Ca2SnN in P21/m, monoclinic by r2SCAN -> Bader partial charge averaged over Ca sites 1.38 e, Bader partial charge averaged over Sn sites -0.74 e, Bader partial charge averaged over N sites -2.01 e
La2MnIn8 in P4/mmm, tetragonal by r2SCAN -> Bader partial charge averaged over La sites 1.25 e, Bader partial charge averaged over Mn sites 0.25 e, Bader partial charge averaged over In sites -0.34 e
Cs2Pt(SeO3)2 in C2/m, monoclinic by r2SCAN -> Bader partial charge averaged over Cs sites 0.89 e, Bader partial charge averaged over Pt sites 0.92 e, Bader partial charge averaged over Se sites 1.95 e, Bader partial charge averaged over O sites -1.10 e
RbSrBrCl2 in P4/mbm, tetragonal by r2SCAN+rVV10 -> Bader partial charge averaged over Rb sites 0.89 e, Bader partial charge averaged over Sr sites 1.60 e, Bader partial charge averaged over Br sites -0.82 e, Bader partial charge averaged over Cl sites -0.83 e
CoIr in Pnma, orthorhombic by r2SCAN -> Bader partial charge averaged over Co sites 0.41 e, Bader partial charge averaged over Ir sites -0.41 e
Pd4AuAl in Cmmm, orthorhombic by r2SCAN -> Bader partial charge averaged over Pd sites -0.32 e, Bader partial charge averaged over Au sites -0.54 e, Bader partial charge averaged over Al sites 1.82 e
BaPoO3 in P21/m by r2SCAN -> Bader partial charge averaged over Ba sites 1.64 e, Bader partial charge averaged over Po sites 2.18 e, Bader partial charge averaged over O sites -1.27 e
Mo2O2(PO4)(P2O7) in P21/c, monoclinic by r2SCAN+U -> Bader partial charge averaged over Mo sites 2.84 e, Bader partial charge averaged over P sites 3.91 e, Bader partial charge averaged over O sites -1.34 e
Li2CoW2O8 in P-1, triclinic by r2SCAN+U -> Bader partial charge averaged over Li sites 0.91 e, Bader partial charge averaged over Co sites 1.49 e, Bader partial charge averaged over W sites 3.15 e, Bader partial charge averaged over O sites -1.20 e
Li2PaTaO6 in P21/c, monoclinic by r2SCAN -> Bader partial charge averaged over Li sites 0.91 e, Bader partial charge averaged over Pa sites 3.00 e, Bader partial charge averaged over Ta sites 3.05 e, Bader partial charge averaged over O sites -1.31 e
Rb3Dy2HoO6 in C2/m, monoclinic by r2SCAN -> Bader partial charge averaged over Rb sites 0.81 e, Bader partial charge averaged over Dy sites 2.12 e, Bader partial charge averaged over Ho sites 2.13 e, Bader partial charge averaged over O sites -1.46 e
AgMgCrCl6 in P-31c, trigonal by r2SCAN+U -> Bader partial charge averaged over Ag sites 0.69 e, Bader partial charge averaged over Mg sites 1.74 e, Bader partial charge averaged over Cr sites 1.66 e, Bader partial charge averaged over Cl sites -0.68 e